{"formula": "C14H8CuN4S2", "sg": "C2/c, No. 15", "xc": "HSE06", "calculated minimum direct band gap [eV]": 3.01}